At the DFT-PBEsol level, tetragonal CuRh₂Pt (I4/mmm, no. 139) shows a K0 of 261 GPa.